Simulation summary

[r2SCAN+rVV10] CoCu4Al5(100) surface (space group C2/m), 15.0-Å-thick slab (remark: doubtful: it includes the strain energy of another functional's geometry): surface energy γ = 2.01 J m-2
[PET-OMat-S (machine-learned potential)] NaIBr3 (space group P-1): atomic volume = 37.9 Å3/atom
[DFT (PBEsol)] Mn3P (space group Cmcm), (001) surface, 8.6 Å film (remark: not the ground state; doubtful): net magnetization = 0.93 μB/atom
[PBEsol+DMFT] Ta2Rh2In, (001)-cut slab, around 8 Å in thickness, indices relative to the ordered structure's axes, outermost Ta exchanged for V: largest local d moment surviving at long times in the paramagnet = 2.100 Bohr magnetons, max. d-shell μ_inst = 2.666 Bohr magnetons
[DFT-LDA] Ga2AlB2As5 (space group R3m) (remark: doubtful: the gap is so narrow that the bands may be inverted): harmonic mean of the directional hole effective masses = 0.162 m_0
[rVV10] SnZnSe2 (space group P63mc), sheet, 1 layer (remark: doubtful): electron affinity χ = 5.03 eV
[GAM] LaNi2GeN (space group C2/c), neutral vacant Ni site (Vac_{Ni}), 30-atom supercell, elemental reference states (remark: doubtful: it includes the strain energy of another functional's geometry): formation energy E_f = 1.33 eV
[r2SCAN meta-GGA] Ti2CuNiAl10 (space group Pm): density of electronic states g(E) within roughly 0.4 eV on either side of the Fermi level = 0.556 states/eV per atom
[HSE06 hybrid DFT] SrLa4Ag5(110) surface (space group P4/mmm), 5.3-Å-thick slab: density of electronic states g(E) within roughly 0.2 eV on either side of the Fermi level = 0.930 states/eV per atom
[DD-RSH-CAM] LiNbO3-type LiTaO3, Ta-site Ba (Ba_{Ta}), 1 in every 8 substituted (remark: doubtful): calculated largest Eg near the Fermi energy = 4.021 eV [experimental value: undoped LiTaO3 (R3c): band gap 4.6 eV]
[r2SCAN meta-GGA] Sr2Rh3CuGa4 (space group P-4m2), neutral Rh-on-Ga antisite (Rh_{Ga}) (site 3 of 3), 30-site supercell: density of electronic states g(E) within roughly 0.4 eV on either side of the Fermi level = 0.520 states/eV per atom
[vdW-DF3-opt1] HfZrGe2 (space group R-3m), neutral vacant Zr site (Vac_{Zr}), 28-atom supercell, elemental reference states (remark: doubtful: it includes the strain energy of another functional's geometry): formation energy E_f = 4.42 eV
[r2SCAN+rVV10] Sr3PtIn3Sn2 (space group P31m), neutral vacant In site (Vac_{In}), 27-atom supercell, elemental reference states (remark: doubtful: it includes the strain energy of another functional's geometry): formation energy E_f = 1.57 eV
[PBE0-1/3] In6Ga2Te3Se3S2 (space group Cm) (remark: doubtful: it includes the strain energy of another functional's geometry): ΔE_mix vs. R3m In3GaSe3S and R3m In3GaTe3S = 4.176 meV per atom
[HSE06+D3(BJ)] MnRuSe2 (space group P-4m2), two-dimensional (2D) nanosheet, 1 monolayer (remark: doubtful: this k-mesh is coarse for a metal): work function Φ = 4.66 eV
[DFT (PBEsol)] CaInN (space group P4/nmm): bulk modulus = 77 GPa
[DFT-LDA] MgIr2O6 (space group P4_2/mnm) (remark: doubtful: it includes the strain energy of another functional's geometry): ΔEf = -1.59 eV per atom
[r2SCAN meta-GGA] CaNi2Ga2(100) surface (space group P4/nmm), 6.2-Å-thick slab: work function Φ = 3.88 eV
[HSE06 hybrid DFT] Ta3MoAsP3 (space group Amm2), V substituting for Mo, 16.7% V: density of electronic states g(E) within roughly 0.4 eV on either side of the Fermi level = 0.260 states/eV per atom
[HSE06 hybrid DFT] Ca3NiIn3Ge2 (space group P-62m): density of electronic states g(E) within roughly 0.2 eV on either side of the Fermi level = 0.200 states/eV per atom
[DFT (PBEsol)] Sc3FeC3 (space group Cmcm), Fe-site Mo (Mo_{Fe}), 1 in every 4 substituted: substitution energy E_sub = 0.38 eV
[BEEF-vdW] HfV2Mo3Si3 (space group Amm2): ΔEf = -0.43 eV per atom
[PBEsol+DMFT] Fe2Co5PtNi4 (space group P-1): largest local d moment surviving at long times in the paramagnet = 2.381 Bohr magnetons, max. d-shell μ_inst = 2.677 Bohr magnetons
[EAM (force field)] Ag5CuAu (space group P2/m): isotropic shear modulus μ (Hill approximation) = 33.69 GPa, E_Hill = 91.89 GPa, highest Γ-point phonon frequency of the simulation cell = 187.1 cm^-1, ΔE_mix vs. R-3m Ag5Cu2 and R-3m Ag5Au2 = -32.83 meV per atom, VRH Poisson's ratio = 0.364, longitudinal wave velocity of the polycrystalline aggregate = 3.687 km s⁻¹